{"compound": "InAlP₂ (P-4m2) containing 1.4×10²¹ Sn atoms/cm³ in place of 12.5% of the In atoms", "system": "chemically ordered alloy, periodic neutral impurities, r2SCAN lattice of the undoped host, spin-orbit coupling neglected", "method": "HSE06 on r2SCAN geometries", "remark": "not checked against measurements; unreliable, as the coarse k-mesh may polarize the carriers falsely", "minority-minus-majority spin splitting of the valence band maximum (VBM) [eV]": 0.026, "energy of the minority-spin conduction band edge relative to the majority-spin edge [eV]": 0.063}